Computed values

At the PBE level, a (10$\bar{1}$0)-oriented wurtzite BP surface (space group P6$_3$mc) (13.9 Å thick) shows a conduction band minimum below the vacuum level of 4.45 eV.
According to PBE, a (010)-oriented orthorhombic GeZrO$_4$ surface (space group Cmmm) (13.4 Å thick) has an ionization potential (IP) of 7.29 eV.
At the PBE level, the In$_{\mathrm{Zn}}$ defect in rhombohedral Mg$_3$ZnN (space group R$\bar{3}$m) (substituted fraction x = 1/7) shows a density of states within about 0.4 eV of the Fermi energy of 0.317 states/eV per atom.
According to PBE, a (010)-oriented monoclinic Na$_2$CoSnO$_4$ surface (space group C2/m) (4.7 Å thick) has a WF of 4.16 eV.
According to r²SCAN, a (110)-oriented GaAs surface (14.3 Å thick) has a conduction band minimum below the vacuum level of 4.09 eV. Experiment gives it an electron affinity of 4.07 eV (single crystal, (110) face, photoelectric threshold minus gap).
At the PBEsol level, the Al$_{\mathrm{In}}$ defect in orthorhombic InGaNAs (space group I2$_1$2$_1$2$_1$) (substituted fraction x = 1/8) (remark: doubtful: it includes the strain energy of another functional's geometry) shows a ΔE$_{sub}$ of -1.15 eV.
According to PBE0@PBE, orthorhombic GeSi$_5$ (space group Imm2) (remark: doubtful: the step to a band edge, which was taken from another method's bands, may not hold here) has a theoretical widest DOS gap near the Fermi level E$_F$ of 1.769 eV and a theoretical HOMO-LUMO gap of 1.769 eV.
According to PBE+D3(BJ), rhombohedral In$_2$TeSe (space group R3m) (remark: doubtful: the gap is so narrow that the bands may be crossed or inverted) has a theoretical band-gap energy of 0.06 eV.